First-principles data

| compound | symmetry | case | functional | remark | result |
|---|---|---|---|---|---|
| wurtzite ZnSe | P63mc | - | r²SCAN with HSE06 band edges | - | p type limit above valence band -0.60 eV; n type limit below conduction band -0.08 eV |
| monoclinic zirconium dioxide | P21/c, No. 14 | defect pair of a Ta dopant on a Zr site and a Sr dopant on a Zr site | hybrid DFT (HSE06) | the host may rearrange around Sr_Zr–Ta_Zr(+1); shallow levels aren't counted | highest stable charge 1 e |
| wurtzite-derived beryllium silicon nitride | - | - | DFT (r2SCAN) | - | formation energy -1.40 eV per atom |
| C2/c ferrous metasilicate clinopyroxene | - | (010) face, outermost layer FeO2, subsurface Fe | r²SCAN+U | - | surface energy 0.85 J/m² |
| BaSr3Ti4O12 | P4/mmm, No. 123 | (001) face, outermost layer BaO, subsurface TiO2, from the bulk band edges | DFT (r2SCAN) | - | electron affinity 0.78 eV |
| GaP | - | Br migration by the interstitial mechanism, zinc-blende, charge +1 | CCSD(T) embedded in RPA+ | The region's orbitals weren't clearly set apart from the rest in both structures, so the two regions may not be alike; not checked against measurements | migration barrier (in all three dimensions) 1.08 eV |
| Ca3In2Si3O12 garnet | - | Li dopant on a Ca site | r²SCAN with HSE06 band edges | further charges may be stable | unpaired electrons (charge 0) 1; unpaired electrons (charge -1) 0.00 |
| ZnAlAsS | R3m | C on As's site | hybrid DFT (HSE06) | - | transition level above valence band (0/-1) 0.08 eV; transition level below conduction band (0/-1) 2.19 eV |